Simulation summary

When ZrS3 on ZrNCl is calculated with r2SCAN+rVV10, the binding energy per unit area is 14.11 meV/Å², the interlayer separation is 3.365 Å and the interfacial dipole is 0.025 eV.